Simulation summary

| formula | space group | case | method | VBM depth below vacuum [eV] |
|---|---|---|---|---|
| ordered In0.75Ga0.25P(100) | I-42m | d_slab = 11.5 Å | HSE06 | 5.7 |
| Hg2ZnS3(100) | Cmc2_1 | d_slab = 12.1 Å | rMS-RPBEl | 5.7 |
| In3AsS3(010) | Cm | d_slab = 6.1 Å | HSE06 | 6.2 |
| Ba2HfS2Se2 | I4/mmm | (100) surface, 12.3 Å film | r²SCAN+rVV10 | 4.6 |
| Cd5S2Se2Te | Cm | (010) surface, 6.4 Å film | HISS | 6.5 |
| Mg3Zn3S5Se | Cm | (010) surface, 5.9 Å film | PBEsol | 5.9 |
| Sn3TeSe8 | R-3m | sheet, 1 layer | PBEsol+D3 | 5.5 |
| MgTe | R-3m | sheet, 2 layers | rVV10 | 5.8 |